{"formula": "amorphous GaZnO_x (Ga/Zn = 1/2)", "case": "O atom (bonded to 1 Ga and 3 Zn at 1.91 to 2.09 Å), defect-free, melt-quenched sample 3", "xc": "DFT-r2SCAN", "remark": "such values missed their lab check; a learned potential made the glass", "quadrupole coupling C_Q of ¹⁷O [MHz]": -3.86, "field-gradient asymmetry η": 0.77}
{"formula": "SiO2(101) (α-cristobalite, 4.9 single silanols/nm²)", "case": "reaction O-SiH2(NHtBu)* + iPrOH → O-SiH2(OiPr)* + tBuNH2 (co-reactant's ligand exchange; following O-H* + SiH2(NHtBu)2 → O-SiH2(NHtBu)* + tBuNH2; the grafted Si is bonded to one O of the surface), simulation cell of area 1.63 nm²", "xc": "r2SCAN+rVV10", "length of the new Si-O bond in the product [Å]": 1.67, "length of the new H-O bond in the product [Å]": 0.97}